formula	space group	theory	result
orthorhombic ordered ScIn0.25Al0.75	No. 51	DFT (r2SCAN)	enthalpy of formation -0.47 eV atom⁻¹
tetragonal CaNi4Si4	No. 87	DFT (r2SCAN)	shear modulus μ 59.4 GPa; modulus of elasticity in tension 156 GPa; lateral contraction ratio ν 0.31; density 4.93 g/cm^3; K 138 GPa; Ranganathan–Ostoja-Starzewski anisotropy index 2.2
Co2AgZn9	P4/mmm	DFT (r2SCAN)	maximum ρλ over the transport axes 39.1 ×10⁻¹⁶ Ω m²
Er3Ru4Si12	Cmce	DFT (r2SCAN)	bulk modulus K 160 GPa
NiPd2Cu2	C2/m	DFT (r2SCAN)	shear modulus μ 55.5 GPa; modulus of elasticity in tension 150 GPa; lateral contraction ratio ν 0.36; density 10.3 g/cm^3; K 174 GPa; Ranganathan–Ostoja-Starzewski anisotropy index 1.7
orthorhombic C2H5Li2NO6S	No. 33	r²SCAN+rVV10	effective hole mass along the crystallographic c axis 7.5 m_e; hole effective mass along the a axis 49 m_e
orthorhombic Nb12PtAl3	No. 47	DFT (r2SCAN)	density of electronic states at ε_F 1.11 per eV per atom
monoclinic FeIrS4	No. 14	DFT (r2SCAN)	density of electronic states at ε_F 0.54 per eV per atom
monoclinic ordered Cs0.5K1.5InCl3	No. 12	r²SCAN+rVV10	average Bader charge of Cs 0.84 e; average Bader charge of K 0.85 e; average Bader charge of In 0.77 e; average Bader charge of Cl -0.82 e
Mg2WIr5B2	P4/mbm	DFT (r2SCAN)	real part of the dielectric function at 633 nm 7.0; absorptive part ε_2 of the complex permittivity for 633 nm light 19
orthorhombic CaLaCuSe2S	No. 63	DFT (r2SCAN)	E_g (r2SCAN, no SOC) 1.42 eV
orthorhombic Mg6Ag5In	No. 71	DFT (r2SCAN)	first-neighbor distance r(Mg–Ag) 2.83 Å; first-neighbor distance r(Mg–In) 2.95 Å
orthorhombic Ba3SiN3H	No. 64	r²SCAN + spin-orbit coupling	magnitude of the valence-band spin splitting 0.00 meV; k-linear spin-splitting coefficient of the valence band 0.00 eV Å; spin-orbit-induced spin splitting in the conduction band 0.00 meV; conduction-band spin-splitting constant α 0.00 eV Å
C4N4S3	Pbcn	r²SCAN+rVV10	conduction-band effective mass along c 5.4 m_e; electron effective mass m_e* along the b direction 7.7 m_e; m_e*[100] 22 m_e
tetragonal Ag2CdGeTe4	No. 121	hybrid DFT (HSE06)	calculated E_gap 0.56 eV
monoclinic TbEr2YN4	No. 10	DFT (r2SCAN)	energy separation between the two highest valence bands 0.00 eV
cubic Sc3Te3Se	No. 214	r²SCAN+rVV10	stiffness coefficient c11 115 GPa; stiffness coefficient c12 21.3 GPa; stiffness coefficient c44 31.1 GPa
orthorhombic Sc6RuPt5	No. 65	DFT (r2SCAN)	real part of the dielectric function at 633 nm -6.0; absorptive part ε_2 of the complex permittivity for 633 nm light 9.1
rhombohedral Tl2ScInO6	No. 146	DFT (r2SCAN)	average QTAIM atomic volume of Tl 16.3 Å3; average QTAIM atomic volume of Sc 8.5 Å3; average QTAIM atomic volume of In 11.6 Å3; average QTAIM atomic volume of O 13.2 Å3
orthorhombic Ti2GeO6	No. 72	DFT (r2SCAN)	first-neighbor distance r(Ge–O) 1.74 Å; first-neighbor distance r(Ti–O) 1.80 Å
monoclinic Rb2CaHg2Se4	No. 12	r²SCAN+rVV10	average Bader charge of Rb 0.81 e; average Bader charge of Ca 1.50 e; average Bader charge of Hg 0.30 e; average Bader charge of Se -0.93 e
orthorhombic TiNb3C4	No. 65	DFT (r2SCAN)	density of electronic states at ε_F 0.36 per eV per atom
Zr2Pt2Ag	P4/mbm	DFT (r2SCAN)	Fermi-level DOS projected onto Zr 4d orbitals (per eV per Zr atom) 1.15; Fermi-level DOS projected onto Pt 5d orbitals (per eV per Pt atom) 0.19; Fermi-level DOS projected onto Ag 4d orbitals (per eV per Ag atom) 0.095
orthorhombic C17H18OS2	No. 45	r²SCAN+rVV10	electron effective mass m* 2.70 m_e